First-principles data

1. amorphous indium gallium zinc oxide with an atomic ratio of In:Ga:Zn = 5:1:3, O atom (bonded to 2 In and 1 Ga; to 3 In and 1 Ga without the defect; 3.85 Å from the defect) at interstitial H (charge +1; as a hydroxyl; nearest metals In at 2.5 Å, Ga at 2.5 Å, Zn at 2.9 Å, In at 2.9 Å and In at 3.1 Å): r²SCAN (remark: not checked against measurements; a learned potential made the glass; includes a lasting rearrangement of the glass; without the cell's charged background, about 0.2 eV higher per unit of positive charge; with the core hole its sign may differ) initial-state oxygen 1s core-electron binding energy minus its mean value in the film without defects 0.20 eV, initial-state O 1s core-level shift (CLS) from the same atom's binding energy in the pristine structure -0.12 eV
2. freestanding ZrO2 membrane with (001) faces and 6 cation layers, derived from the monoclinic P21/c polymorph, p(2×1), clean surfaces, 2 La on Zr sites plus 1 O vacancy per 54 Å², dopants one cation layer below the surface: one-shot HSE06 on r2SCAN+rVV10 orbitals and geometries (remark: the same calculation in r2SCAN+rVV10 missed its lab check; includes a lasting rearrangement of the host; the doped film is only metastable with the dopants in the middle) E_seg(La) relative to mid-slab sites (negative if the segregated site is preferred) -0.663 eV per La
3. alpha-Al2O3 in R-3c, N on O's site next to a vacancy of Al, charge -1, C1 symmetry, local vibrational mode: the only one, mainly a stretch of O-N: r²SCAN (remark: its lab check passed, but had no case like this; may lie within the host's longitudinal optical band) harmonic ¹⁴N → ¹⁵N isotope shift for the defect N atom -6.3 1/cm
4. galena (PbS) in Fm-3m, interstitial Ru: DD-RSH-CAM (remark: a lower state may be missing; a further charge may be stable; this method missed its lab check) lowest stable net charge 0.00 e
5. reaction Cu(iPr-amd)* → Cu* + iPr-amd* on Al-terminated θ-CuAl2(001) precovered with 1.1 iPr-amd per nm², 1.83 nm² cell, iPr-amd: N,N'-diisopropylacetamidinate: harmonic transition-state theory on r2SCAN+rVV10//rev-vdW-DF2 (remark: the same calculation in rev-vdW-DF2 missed its lab check on clean surfaces' barriers; the barrier may be too high, as the path starts above the reactants' lowest state; the saddle has no imaginary mode on a rigid slab; the surface itself rearranges; the layer rearranges into a higher form than its reference, and a lower one may exist; may be too fast, as any rise to the separated fragments isn't counted) log10 kf(200 °C) in s⁻¹ 1.1, log10 kf(300 °C) in s⁻¹ 3.2, log10 kf(400 °C) in s⁻¹ 4.8, log₁₀ of the reaction probability per gas-surface collision at 300 °C, without blocking by the layer 0.0
6. bare (001) surface of monoclinic HfO2, B atom (in BH4; bonded to 4 H, and to Hf of the surface) of reacted B2H6 (split into BH2 (on Hf and O) and BH4 (on Hf)), adsorbate coverage of 0.95 per nm²: PBEsol ΔSCF on r2SCAN+rVV10 geometries (remark: not checked against measurements; the surface is metastable, as it has a lower form; other products may be lower) B 1s binding energy minus that of B bonded to 4 H and B in gaseous B2H6 -2.58 eV
7. MgZnO2(Pmc21):Hf_Mg 12.5%, 2.6×10²¹ cm⁻³, chemically ordered alloy, supercell of neutral dopants, lattice constants from undoped r2SCAN, m dopant site, SOC not included: HSE06 on r2SCAN geometries (remark: not checked against measurements; the host is distorted throughout the cell) EV(doped) − EV(undoped) with the host cores aligned -0.185 eV, Bloch character retained by the valence band edge 74 %, Hf contribution to the valence band maximum 0.3 %
8. the gas-phase protolysis Ir(hfac)(CO)2 + N2H4 → Ir(NH2NH)(CO)2 + Hhfac, Hhfac: hexafluoroacetylacetone (enol), hfac: hexafluoroacetylacetonate: PW6B95-D3(BJ)//ωB97X-D3(BJ) (remark: the same calculation in ωB97M-V missed its lab check on activation energies) ΔHTS (298 K, singlet, step 1 of 2, vs. separated reactants) 46.0 kJ/mol